First-principles data

crystal & space group & case & theory & remark & result \\
\hline
Th2Ir5B4 & Fmmm & (010) surface & r2SCAN & on the Th2Ir side of (010), with the saddle 0.55 eV below the gas & kinetic barrier to dissociative adsorption of N$_{2}$ gas with the r2SCAN meta-GGA 0.00 eV \\
La$_{12}$VSb$_{3}$O$_{28}$ & C2/m, monoclinic & no spin & r2SCANh & - & E$_{form}$ -3.23 eV per atom \\
ZnInGeAs$_{3}$ & Cm, monoclinic & - & r2SCAN & - & mass density 5.39 g/cm³; decomposition energy ΔE$_{d}$ (compound minus competing phases) 26 meV per atom; atomization energy per atom 2.97 eV per atom; density of states at the Fermi level 0.00 per eV per atom \\
Rb$_{2}$Li$_{2}$ZrSe$_{4}$ & C222, orthorhombic & - & r2SCAN+rVV10 & - & bulk modulus K 19 GPa \\
BiMgSe2I & C2/m & - & r2SCAN & - & modulus of rigidity (G) 20 GPa; tensile modulus 50 GPa \\
In$_{3}$Te$_{4}$ & R$\bar{3}$m, rhombohedral & - & r2SCAN+rVV10, from the Fermi surface & - & mean plasma energy ħω_p 3.21 eV \\
V2Sb & Pmmn & (001) surface & r2SCAN & - & E$_{surf}$ 0.80 J m⁻² \\
SrCo$_{2}$Ge$_{2}$ & I4/mmm, tetragonal & - & r2SCAN & - & mass density 6.50 g/cm³; decomposition energy ΔE$_{d}$ (compound minus competing phases) -19 meV per atom; atomization energy per atom 4.16 eV per atom; density of states at the Fermi level 0.29 per eV per atom \\
Hf$_{6}$Zr$_{3}$N & Cmc2$_{1}$, orthorhombic & (130) surface plane & r2SCAN+rVV10 & - & work function φ 3.22 eV \\
Ta$_{18}$AlGe$_{11}$ & C2, monoclinic & - & r2SCAN & - & mass density 13.72 g/cm³; decomposition energy ΔE$_{d}$ (compound minus competing phases) 80 meV per atom; atomization energy per atom 6.65 eV per atom; density of states at the Fermi level 0.55 per eV per atom \\
MgZnSeS & P3m1, trigonal & - & HSE06 & - & calculated minimum direct band gap 3.09 eV; calculated band gap including spin-orbit coupling 2.96 eV \\
ScSbO4 & P21/c & - & HSE06 & - & net spin moment 0.00 μB per atom \\